Simulation summary

| crystal | symmetry | system | functional | remark | result |
|---|---|---|---|---|---|
| MoSSe₃W | P3m1 | - | GFN1-xTB (tight binding) | - | volume per atom 18.8 Å3/atom |
| CoGePtSi | Pmn2₁ | - | AM05 | - | N(E) within ~0.2 eV of E_F 0.235 states/eV per atom |
| MoO₆Te | P4mm | - | PBEsol | - | elastic stiffness constant C44 63.80 GPa; Poisson's ratio (Voigt–Reuss–Hill average) 0.247; polycrystalline longitudinal sound velocity 8.206 km/s; transverse sound velocity v_t of the polycrystalline aggregate 4.756 km/s; Θ_D (elastic) 657.3 K |
| Cd₄Se₃Te | P3m1 | - | r2SCAN | - | calculated min. direct gap 0.562 eV |
| BaLaO₆RuSr | R3 | - | AM05 | - | total magnetic moment per atom 0.30 Bohr magnetons per atom |
| Ge₃Si₂Sn | P3m1 | - | PBE | - | Θ_D (elastic) 353.4 K |
| Ge₃Si | P3m1 | under biaxial strain of -4.5% in the (0001) plane | Tersoff (force field) | - | volume per atom 20.5 Å3/atom |
| MgO₁₀Sn₄Zn | Amm2 | - | r2SCAN | doubtful | harmonic mean of the directional hole effective masses 1.575 m₀ |